Formula & Space group & Functional & Average volume per atom [A^3/atom] \\
\hline
monoclinic Pd$_{7}$InBi$_{2}$As$_{2}$ & C2/m, no. 12 & r2SCAN & 19.3 \\